## SrAu2SnSe4(010) (I222), d_slab = 11.8 Å
hybrid DFT (HSE06) results
ionization energy: 5.86 eV